DFT results

[EAM (force field)] AgAl₆ in C2/m: bulk modulus = 88 GPa
[SevenNet-l3i5 (machine-learned potential)] TiVO₄ in I4̄m2: mean atomic volume = 12 Å3/atom
[PBE+D3(BJ)] ZrMoS4 in Cm, sheet, 2 layers: energy of cleavage = 0.5 J/m^2
[PBEsol] (101̄0) Pb₂SSe surface in R3̄m, 4.9 Å slab: surface energy γ = 0.3 J/m^2
[r²SCAN] TiPtNiAl3 in Amm2, (010) surface, 7.8 Å film: work function = 4.5 eV
[PBE+D3(BJ)] cadmium chloride (CdCl₂) in R3̄m: heat of formation = -1.2 eV per atom; vs experiment: formation enthalpy = -93.6 kcal/mol (CdCl2 type, 298 K)
[PBEsol] In₂Ga₃Sb₅ in Imm2: mean atomic volume = 31 Å3/atom
[PBE] Bi2Sb2S3Te3, Ti substituting for Sb (6-fold site) in a sheet, 1 in 4: length of lattice vector a = 4.151 Å, unit-cell parameter b = 7.246 Å, separation of the outermost nuclei along the surface normal = 7.467 Å, ⟨d_NN⟩ (dopant site, 6-fold coordination) = 2.774 Å, per-atom area change ΔA/A_0 = -0.448 %
[PBE] (010) W₂Si₃Ge surface in Amm2, 6.9 Å slab (remark: doubtful): average DOS within approximately ±0.2 eV of the Fermi level = 0.633 states/eV per atom
[PBE] Sn2Si2Ge3C in Cm (remark: doubtful: the cell and its end members may not have kept one structure): enthalpy of mixing ΔH_mix from the Imm2 end members SnSiGe₂ and SnSiC₂ = 156.4 meV/atom
[PBEsol] SnGe in P63/mmc, (10-10) surface, 10.0 Å film: surface energy γ = 0.4 J/m^2
[PBE] CuSn4, (110) film, about 8 Å thick: work function = 4.0 eV